First-principles data

Compound & System & Method & Remark & Result \\
\hline
neutral complex [Ga(C₆H₅O₇)(H₂O)₃] in water & octahedral, singlet, ligand bound by 1 alcohol O and 2 carboxyl O, protonated at carboxyl O; ligand, in any protonation state: citrate & B3LYP-D4/C-PCM with no outer waters & - & bond length from Ga to the ligand's alcohol O 1.907 Å; shortest distance from Ga to a coordinated carboxyl O atom 1.959 angstrom; longest bonded Ga–O(carboxy) distance 1.975 angstrom; shortest gallium–water bond length 2.031 angstrom; longest Ga–water bond distance 2.066 angstrom \\
adsorbate-free Ir(111) & surface Ir atom (bonded to H and 9 Ir; level with the adsorbate-free surface's top heavy atom; one of 4 alike) beside reacted SiH3(NiPr2) (split into C6H14NSi (on Ir) and 3 × H (on Ir)), adsorbed at an areal density of 0.98/nm² & r2SCAN ΔSCF on r2SCAN+rVV10 geometries & its lab check passed, but had no case like this; other products may be lower & iridium 4f7/2 electron binding energy below the Fermi level after calibration against a single experimental peak 60.36 eV; XPS chemical shift of Ir 4f7/2 from the substrate component -0.45 eV; Ir 4f7/2 CLS in the initial-state approximation, relative to the substrate peak -0.46 eV; Ir 4f7/2 XPS shift due to final-state effects, measured from the substrate's own peak 0.01 eV \\
gas-phase reaction HfCl3Br → HfCl2Br + Cl & - & ωB97M-V//PBE0-D3(BJ) & not checked against measurements & BDE at 298 K 502.7 kJ/mol; Δ_rG (298 K, 1 bar) 460 kJ/mol; Δ_rG (500 K, 1 bar) 431 kJ/mol; Δ_rG (700 K, 1 bar) 403 kJ/mol \\
germanium-doped wurtzite GaN (12.5% of the cation sites) with 4.17% compensating cation vacancies & zero external stress, random alloy modelled by one Ga₄₀Ge₆N₄₈ SQS & HSE06 on r2SCAN+rVV10 geometries & this method missed its lab check & calculated band-gap energy (counting any defect levels) 2.17 eV \\